According to DFT-HSE06, HfNi2Si2 (space group I4/mmm, No. 139) (ε_[001] = +2%, uniaxial) has a computed band gap of 0.00 eV.